First-principles data

Compound & Symmetry & System & Theory & Result \\
\hline
Pd$_3$NiSb$_8$ & R$\bar{3}$ & neutral interstitial carbon, 24-atom cell, from the pure elements & PET-OMAD-S (machine-learned potential) & formation energy 3.5 eV \\
BaSr$_2$Mg & P4mm & - & HSE & mean density of states in a window of roughly ±0.4 eV centred on E$_F$ 0.995 states/eV per atom \\
AcHO$_2$ & P2$_1$ & (100) surface plane, 12.7 Å film & GGA-PBEsol & conduction band minimum below the vacuum level 1.3 eV \\
La$_6$SbBi$_5$ & C2/m & tin-on-bismuth substitution (site 1 of 3), 1 in 15 & PET-MAD-S 1.6 (machine-learned potential) & energy of substitution 1.3 eV \\